Calculated properties

crystal, symmetry, system, functional, remark, result
gaseous (CF3CO)2O⁻, -, "doublet, anion of: trifluoroacetic anhydride", ωB97X-D3(BJ), -, vibrational zero-point energy 1.372 eV
3C-GaP, -, Si_i defect, DFT (r2SCAN), the guest may have taken a host atom's site, Bader charge of the Si atom in charge state 0 0.12 e; Bader charge of the Si atom in charge state -1 0.04 e; Bader charge of the Si atom in charge state -2 -0.13 e
wurtzite GaN, P63mc, "F on N's site next to O on N's site, in its lowest form at each charge", hybrid DFT (HSE06), the pair may not be bound; not checked against measurements, "lowest principal value of the defect elastic dipole, q = +3, Fermi energy at the valence-band maximum (expansion positive) 5.7 eV; second-largest principal value of the elastic dipole tensor P_ij at q = +3 with the Fermi level at the valence band edge (positive sign for expansion) 13.9 eV; largest elastic dipole eigenvalue at charge +3, Fermi energy at the valence-band maximum (positive if the lattice expands) 14.3 eV"
reaction Ru(cymene)(chd)(g) → Ru(s) + 21/2 C(s) + 11/2 CH4(g), -, "chd: 1,3-cyclohexadiene, cymene: p-cymene", r2SCAN+rVV10//rev-vdW-DF2, "this method missed its lab check, putting depositions too far uphill", "ΔE_rxn (electronic) -5.69 eV; Δ_rG at 200 °C, p_i = 1 bar for every gas -8.79 eV; Δ_rG at 300 °C, p_i = 1 bar for every gas -9.35 eV; Δ_rG at 400 °C, p_i = 1 bar for every gas -9.90 eV"
PtPb2, I4/mcm, r2SCAN structure, PBEsol + Boltzmann transport with a constant mean free path, the same calculation in r2SCAN missed its lab check; the mean Hall coefficient's sign depends on the scattering that is assumed, "weak-field ordinary Hall coefficient at 295 K with the magnetic field along the a axis 1.04 ×10⁻¹⁰ m³/C; R_H (ordinary, B → 0, B ∥ c, T = 295 K, negative if electron-like) -0.361 ×10⁻¹⁰ m³/C; low-field ordinary Hall constant at 295 K, averaged over field directions (positive if hole-like) 0.572 ×10⁻¹⁰ m³/C"
free-standing wurtzite (P6_3mc) ZnO(10-10) slab with 6 cation layers, -, "2×1 cell, with 5 H2O taken up on each face per 34 Å² cell", r2SCAN+rVV10, not checked against measurements, surface stress along the 6.46 Å cell edge (tensile positive) -3.06 N/m; surface stress σ_s perpendicular to the 6.46 Å cell vector (negative if compressive) -4.09 N/m; magnitude of the shear component of the surface stress along the 6.46 Å axis 0.04 N/m
m-HfO2, -, "Rh_Hf defect, in its lowest form at each charge", DFT (r2SCAN), the spin is unsure; not checked against measurements, "charge-state +1 relaxation volume, Fermi level pinned to the valence band edge -3.3 Å³; ΔV_rel (q = +1, E_F = E_C) -2.5 Å³"
H-H bond scission in adsorbed H2 to give 2 H* on Mo(321), -, -, optB88-vdW//rev-vdW-DF2, not checked against measurements, reaction energy for separately adsorbed reactants and products -1.10 eV
clean W(110), -, "C atom (bonded to 3 H and N; one of 2 alike) of intact adsorbed 1,3-dimethylimidazol-2-ylidene, coverage 0.88 per nm²", r2SCAN ΔSCF on r2SCAN+rVV10 geometries, not checked against measurements, "core-level C 1s binding-energy shift (relative to C bonded to 3 H and N in gaseous IMe, after adding the adsorbate-free surface's work function) -0.75 eV; initial-state part of the C 1s shift (relative to C bonded to 3 H and N in gaseous IMe, after adding the adsorbate-free surface's work function) 1.59 eV; final-state (screening) part of the C 1s shift (relative to C bonded to 3 H and N in gaseous IMe, after adding the adsorbate-free surface's work function) -2.34 eV"
Ta4N3, I4/mmm, "Al_Ta defect, an ordered alloy, the lowest of the inequivalent sites, rich limits set by the pure elements or spontaneous vacancies, ignoring other compounds", DFT (r2SCAN), not checked against measurements, "solution energy of Al under Ta-rich conditions, relative to bulk Al 0.42 eV; solution energy of Al under N-rich conditions, relative to bulk Al 0.13 eV"
clean (100)-oriented TiN surface, -, "MoO2Cl2 adsorbed on a full inhibitor layer of 1,3-dimethylimidazol-2-ylidene (bound by IMe → C5H7N2* + ½ H2; 3.4 per nm²), 1.78 nm² cell, gas at 10 Pa", transition-state theory on rev-vdW-DF2//r2SCAN+rVV10, not checked against measurements; its electronic state is in doubt; with estimated vibrations, "log10 of the equilibrium fractional coverage of the molecular (non-dissociated) precursor state at 400 °C, ignoring its reactions 0.0"
monolayer GeSe (SnS type), -, "at +4% biaxial strain, relaxed from a polar start", DFT (r2SCAN), not checked against measurements, a_armchair 4.943 Å; length of the zigzag lattice vector 3.903 Å; thickness t between the top and bottom planes of atoms 2.60 Å; armchair component of the polar cation displacement 0.772 Å; 2D electric polarization in the plane of the sheet 488 pC/m; effective charge per metal atom averaged over the polar displacement 3.8 e